Simulation summary

## the reaction HI* → H* + I* on Ir(111) precovered with 2.9 CH2CHCH2 per nm², 1.03 nm² cell
harmonic transition-state theory on RPBE//rev-vdW-DF2 results
remark: no saddle, as the path falls straight to the products
log10 of the backward rate constant in site⁻¹ s⁻¹ at 300 °C and unit coverages: 2.8

## rhombohedral BaTiO3, W incorporated on the Ti sublattice (WTi)
DD-RSH-CAM results
remark: a further charge may be stable
maximum stable charge state: 2 e
q_min (lowest stable charge state): 0.00 e

## single C atom interacting with a perfect free-standing monolayer of 1H-WS2
rev-vdW-DF2 on r2SCAN+rVV10 geometries results
remark: r2SCAN+rVV10 missed the one such barrier measured; the top is a crossing of two spin states, not a saddle; a lower state that displaces an atom of the sheet isn't counted; partly strain, at r2SCAN+rVV10's lattice constant
through-sheet barrier measured from the most strongly bound site: 1.87 eV

## amorphous In-Zn-O with In:Zn = 1:5, O atom (bonded to 1 In and 2 Zn; 3.62 Å from the defect) at an O vacancy holding one H (charge -1; as H on metal; the missing O was bonded to 4 Zn; nearest metals Zn at 1.7 Å, Zn at 1.8 Å, Zn at 1.9 Å, Zn at 2.1 Å and Zn at 3.2 Å)
DFT (r2SCAN) results
remark: not checked against measurements; a learned potential made the glass; it may ionize in a larger cell; metals trap two of the electrons, and in HSE06 such forms are almost never as stable as charge +1; without the cell's charged background, about 0.2 eV higher per unit of positive charge; with the core hole its sign may differ
initial-state contribution to the O 1s binding energy shift from the average over O atoms in the defect-free film: -0.43 eV
initial-state contribution to the O 1s binding energy shift, referenced to the same atom with no defect present: -0.13 eV

## amorphous In-Ga-Zn oxide (In:Ga:Zn = 2:1:3), O atom (bonded to 2 In and 2 Zn at 1.96 to 2.37 Å), defect-free, quenched sample 3
LAK on r2SCAN geometries results
remark: such values missed their lab check; a learned potential made the glass
¹⁷O QCC (C_Q): 2.38 MHz

## amorphous In-Ga-Zn oxide (In:Ga:Zn = 3:1:1), Zn atom (neighbours O at 1.96, 1.99 and 2.04 Å; H at 1.60 Å; nearest metal In at 3.06 Å; 1.6 Å from the defect) at an O vacancy holding one H (charge -1; as H on metal; the missing O was bonded to 2 In and 2 Zn; nearest metals Zn at 1.7 Å, In at 2.2 Å, Zn at 2.3 Å, In at 2.6 Å and Zn at 3.7 Å)
HSE06 ΔSCF on r2SCAN geometries results
remark: not checked against measurements; a learned potential made the glass; it may ionize in a larger cell; metals trap two of the electrons, and in HSE06 such forms are almost never as stable as charge +1; without the cell's charged background, about 0.2 eV higher per unit of positive charge
ΔBE(Zn 2p) relative to the Zn mean in the defect-free film: -0.34 eV

## ligand redistribution SiH2Br2(g) + BH3(g) → SiH3Br(g) + BH2Br(g)
r2SCAN-D4//ωB97X-D3(BJ) results
remark: not checked against measurements
Δ_rH(298 K): -4.7 kJ/mol

## W substituting for Al at the Σ9 (221)[1-10] symmetric tilt grain boundary in CsCl-type NiAl, 4.06 solute atoms per nm²
r2SCAN + Landauer transport results
remark: this method missed its lab check on pure metals' clean boundaries; a lower structure may exist; may not be converged
change in specific resistance relative to the clean grain boundary: 0.42 fΩ m²
specific resistance: 1.54 fΩ m²
mean electron reflectance: 61.9 %
G/A (Landauer): 0.4030 ×10¹⁵ S/m²

## amorphous In-Ga-Zn oxide (In:Ga:Zn = 1:4:1), O atom (bonded to 3 In; 3.31 Å from the defect) at an O vacancy holding one H (charge -1; as H on metal; the missing O was bonded to 3 Ga; nearest metals Ga at 1.5 Å, Ga at 2.1 Å, Ga at 2.4 Å, Ga at 3.7 Å and Ga at 3.8 Å)
LAK on r2SCAN geometries results
remark: such values missed their lab check; a learned potential made the glass; metals trap two of the electrons, and in HSE06 such forms are almost never as stable as charge +1
¹⁷O QCC (C_Q): 4.54 MHz

## wurtzite GaN, vacancy-P pair (VGa–PN), charge -3, Cs symmetry, atom: the defect's P, with 3 Ga as neighbours
DFT (r2SCAN) results
ω_E (stiffest axis, all other atoms clamped): 396 1/cm
second-highest vibrational wavenumber from the single-atom partial Hessian (all other atoms frozen): 386 1/cm
single-atom vibrational frequency in the softest direction with all other atoms frozen: 326 1/cm

## alpha-cristobalite SiO2 (101) surface carrying 4.9 × 10¹⁴ single silanols/cm², band of the C-C stretch of CH3 bonded to C (one mode per cell) at the reacting site after the step O-MoCl4* + AlEt3 → O-MoEtCl3* + AlEt2Cl (earlier: MoCl5 binds at O-H and loses Cl as HCl), 1.6 nm² cell
DFT (PBEsol) results
remark: such values missed their lab check in r2SCAN+rVV10; another conformer than in r2SCAN+rVV10; the product may have lower forms
harmonic frequency: 1000 1/cm

## reaction of Ta(CH3O)2(CH3)Cl2 with CH3OH to form Ta(CH3O)3Cl2 and CH4 in the gas phase
r2SCAN-D4//ωB97X-D3(BJ) results
remark: the same calculation in ωB97M-V missed its lab check on activation energies
enthalpy of the singlet transition state relative to the separated reactants at 298 K: -9.2 kJ/mol

## amorphous In-Ga oxide (In:Ga = 2:1), O atom (bonded to 3 In and 1 Ga at 2.00 to 2.20 Å), defect-free, quenched sample 6
r2SCAN with semicore states results
remark: such values missed their lab check; a learned potential made the glass
¹⁷O QCC (C_Q): -1.75 MHz

## fluorinated monoclinic HfO2(-111), with 18.3 F per nm², reaction Hf* + F* + Si(CH3)3(OCH3)(g) → Hf(OCH3)* + SiF(CH3)3(g) at a top Hf atom (originally bonded to 6 F; already out on the surface, 6.3 Å from its lattice site), in a rebuilt form of the surface, 1.31 nm² cell
HSE06-D3(BJ)//r2SCAN+rVV10 results
remark: not checked against measurements; includes a rearrangement of the surface; the surface has many rebuilt forms, and lower ones may exist; the surface is metastable, as it has a lower form
reaction energy of ligand uptake: -0.44 eV

## HfF4(-111) surface, reaction Hf(acac)* + 3 F* → Hf vacancy + HfF3(acac)(g) at a top Hf atom (originally bonded to 6 F), 1.78 nm² cell
HSE06-D3(BJ)//r2SCAN+rVV10 results
remark: not checked against measurements
E_des(etch product): 3.37 eV

## amorphous phase of Ti30W45N25, melt-quenched
r2SCAN on PBEsol geometries results
remark: its elements have begun to separate, so it may depend on the cell's size; a learned potential made the glass
rough fraction of the site-projected N(E_F) on Ti sites: 39 %
rough fraction of the site-projected N(E_F) on W sites: 57 %
rough fraction of the site-projected N(E_F) on N sites: 3 %